Calculated properties

| Crystal | Symmetry | System | Theory | Remark | Result |
|---|---|---|---|---|---|
| the reaction cyclo[C(CH2)CCHCHCH]* → cyclo[C(CH2)CCCHCH]* + H* on Sc/Si-terminated ScSi(010) (axes c < a < b) | - | - | optB88-vdW//rev-vdW-DF2 | not checked against measurements | energy change of the surface reaction, each species adsorbed on its own 0.20 eV |
| Pb₂ZrTiO₆ | R3m | As atom occupying a Zr lattice site (As_Zr) | r2SCAN with HSE06 band edges | the host's gap is unsure; this method missed its lab check | transition level ε(+/−) measured from the VBM 2.12 eV; transition level ε(+/−) measured down from the CBM 1.76 eV |
| zinc blende GaN doped with Si on 12.5% of cation sites, charge-compensated by cation vacancies on 4.17% of cation sites | - | stress-free, one quasi-random Ga40Si6N48 cell | r2SCAN | not checked against measurements | relative energy with respect to the wurtzite phase 14.5 meV per formula unit |
| SrTiO₃ | Pm3̄m | cubic perovskite structure, in tension along [111], other stresses relaxed | PBEsol | not checked against measurements; in r2SCAN the structure is unstable, or nearly so, even before it's strained; another distortion may set in much earlier; earlier instabilities weren't tested | engineering strain corresponding to the ideal tensile strength 45 % |
| fcc Ir | Fm-3m | Sn on Ir's site next to a vacancy of Ir, in the lowest form on its migration path | r2SCAN | the same calculation in PBEsol missed its lab check | P_min, lowest principal value of the elastic dipole tensor Pij (P > 0 for expansion) -4.1 eV; intermediate eigenvalue of the elastic dipole tensor (positive for lattice expansion) 0.1 eV; highest principal component of the elastic dipole tensor, P_max (positive for expansion of the host) 0.9 eV |
| Ga vacancy with added 2 H near the interface of amorphous Al₂O₃ on amorphous InGa₃Zn₂O₈ | - | 2.2 Å into the amorphous InGa3Zn2O8 from interface 1 | HSE06 | one site in one model | integrated spin density in charge state +3 2 μ_B; largest atomic Hirshfeld spin population, on O, charge state +3 0.96 μ_B |
| decomposition of surface-bound CH₃CH(CH₃)CH₃ to surface-bound CH₃C(CH₃)CH₃ and hydrogen adatom on Ru(0001) | - | - | RPBE//rev-vdW-DF2 | the reactant is unbound in this method, so this means little | intrinsic activation energy of the surface step, from the adsorbed reactant 1.26 eV |
| CH3C(CH2)OH adsorbed on Al-terminated RuAl(100) | - | - | detailed balance with unit sticking on rev-vdW-DF2 | this method missed its lab check on binding energies | base-10 logarithm of the desorption rate constant in s⁻¹ at 200 °C 3.8; base-10 logarithm of the desorption rate constant in s⁻¹ at 300 °C 6.3; base-10 logarithm of the desorption rate constant in s⁻¹ at 400 °C 8.0 |
| butanal adsorbed on Si(100)-(2×1), with one OH and one H on each dimer, and every OH on the same side of the row | - | coverage 0.85 per nm², intact | r2SCAN+rVV10 | at best metastable, as a reacted form is lower in r2SCAN+rVV10 | net atoms-in-molecules (Bader) charge on the adsorbate 0.01 e; adsorption-induced vacuum level shift -0.42 eV |
| amorphous In-Ga-Zn-O (In:Ga:Zn = 4:2:3) | - | O atom (bonded to 1 Ga and 2 Zn; to 1 In, 1 Ga and 2 Zn without the defect; 3.01 Å from the defect) at an O vacancy (charge +2; the missing O was bonded to 1 In, 2 Ga and 1 Zn; nearest metals In at 2.2 Å, Ga at 2.2 Å, Ga at 2.4 Å, Zn at 3.1 Å and Ga at 3.2 Å) | r2SCAN | such values missed their lab check; a learned potential made the glass; the structure isn't a minimum in HSE06 | ¹⁷O QCC (C_Q) 3.71 MHz; electric-field-gradient (EFG) asymmetry η 0.72 |
| amorphous SiO2 with 4.1 Si-CH3 per nm² | - | O atom (in C5H2F6O2; bonded to C, and to Si of the surface; accepting an H bond from O) of reacted hexafluoroacetylacetone (enol) (turned into C6H5F6O2 (with CH3 from the slab, on Si)), coverage 0.69 per nm² | r2SCAN+rVV10 | one small patch, and a learned potential made the glass; other products may be lower | length of the O–C bond 1.42 angstrom; bond length between adsorbate O and surface Si 1.65 angstrom; H-bond distance as acceptor, measured to the H on the donor O 1.99 angstrom; height z (z = 0 at the top heavy atom of the adsorbate-free surface) -1.1 angstrom |
| monoclinic HfO₂ | P2₁/c | Mg atom occupying a Hf lattice site (Mg_Hf), charge 0, atom: O with 1 O at 1.50 Å, 1 Mg at 2.06 Å and 1 Hf at 2.19 Å, 2.1 Å from the defect | r2SCAN ΔSCF | such values missed their lab check | O 1s XPS chemical shift vs. the equivalent site in the defect-free crystal 2.12 eV; O 1s core-level shift with respect to the site-averaged pristine bulk value 1.87 eV; initial-state contribution to the O 1s core-level shift relative to the same site in the perfect crystal 1.99 eV; final-state relaxation contribution to the O 1s BE shift from the perfect-lattice value at the same site 0.13 eV |